First-principles data

| crystal | case | theory | remark | quadrupole coupling C_Q of ⁷¹Ga [MHz] |
|---|---|---|---|---|
| non-crystalline In–Ga–Zn oxide with [In]:[Ga]:[Zn] = 1:2:1 | Ga atom (bonded to 5 O at 1.83 to 2.28 Å), quenched sample no. 7, free of defects | HSE06 on r²SCAN geometries | such values missed their lab check; a learned potential made the glass | 16.8 |